At the DFT (LDA) level, Al$_2$In$_3$Sb$_5$ in I$\bar{4}$m2, No. 119 shows a calculated energy gap between occupied and unoccupied states of 0.117 eV. According to BLYP, the (10-10) surface of Sc4RhCu2Ga in R-3m (6.6 Å film) has an electronic density of states near the Fermi level (within about 0.2 eV) of 0.697 states/eV per atom. At the DFT-PBEsol level, a neutral Cl self-interstitial (Cl$_{\mathrm{i}}$) in Cl$_6$KLiPd in P312, No. 149 (27-atom cell, from the pure elements) shows an E$_{form}$ of 0.66 eV. At the DFT-PBEsol level, a (0001)-oriented surface of Al$_3$Cr in P6$_3$/mmc, No. 194 (4.5 Å film) shows an E$_{surf}$ of 1.26 J m-2.